We ran LAK on r²SCAN geometries on a Zn atom (bonded to 4 O; 3.83 Å from the defect) at an O vacancy (charge +2; the missing O was bonded to 2 In and 2 Zn; nearest metals Zn at 2.0 Å, In at 2.4 Å, Zn at 2.6 Å, In at 2.9 Å and Zn at 3.3 Å) in amorphous In-Zn oxide (In:Zn = 1:5) (remark: such values missed their lab check; a learned potential made the glass) and found that its C_Q(⁶⁷Zn) is 21.0 MHz.

We ran DFT-r2SCAN on a Zn atom (bonded to 4 O; 3.34 Å from the defect) at interstitial H (charge +1; as a hydroxyl; nearest metals Ga at 2.4 Å, Zn at 2.5 Å, Ga at 2.5 Å, Ga at 2.6 Å and Zn at 3.3 Å) in Ga-Zn-O in the amorphous phase (Ga:Zn at. ratio 2:1) (remark: such values missed their lab check; a learned potential made the glass; the sign means little, as η is near 1) and found that its C_Q(⁶⁷Zn) is -19.1 MHz and its asymmetry parameter of the nuclear quadrupole interaction is 0.94.

We ran HSE06 on r²SCAN geometries on a Zn atom (bonded to 4 O; 2.72 Å from the defect) at interstitial H (charge -1; as a hydroxyl; nearest metals Zn at 2.4 Å, Zn at 2.5 Å, Ga at 2.6 Å, Zn at 2.7 Å and Ga at 2.9 Å) in amorphous Ga-Zn oxide (Ga:Zn = 1:1) (remark: such values missed their lab check; a learned potential made the glass; metals trap two of the electrons) and found that its C_Q(⁶⁷Zn) is 18.9 MHz.

We ran HSE06 on r²SCAN geometries on a Zn atom (bonded to 3 O; to 4 O without the defect; 2.48 Å from the defect) at an O vacancy holding two H (charge +2; as one H on metal and a hydroxyl; the missing O was bonded to 3 In and 1 Zn; nearest metals In at 2.1 Å, In at 2.2 Å, Zn at 2.7 Å, In at 2.7 Å and Zn at 2.9 Å) in non-crystalline In–Ga–Zn oxide with [In]:[Ga]:[Zn] = 3:1:1 (remark: such values missed their lab check; a learned potential made the glass) and found that its C_Q(⁶⁷Zn) is 46.3 MHz.